DFT results

an unsupported 6-cation-layer (100) slab cleaved from ferroelectric o-HfO2 (Pca21) (polar axis c, 1×2 cell, bare, doped with 1 Al for Hf and 1 interstitial H per 51 Å² cell, dopants in the second cation layer) was studied in r2SCAN on r2SCAN+rVV10 geometries (remark: not checked against measurements; includes a lasting rearrangement of the host), where its solution energy (taking up corundum and H2O and giving off monoclinic HfO2) equals -0.341 eV per Al and its change on doping in the vacuum-level step (face near the dopants minus far face) equals 0.24 eV.